[r2SCAN meta-GGA] Pt3Sn4 in C2/m, #12: formation energy from the elements = -0.47 eV per atom